First-principles data

Within PET-OMat-S (machine-learned potential), PtPdMg₂Sr₂Si₄ (C222) (+2.25% (100) biaxial strain) is found to have a volume of 20 Å³/atom.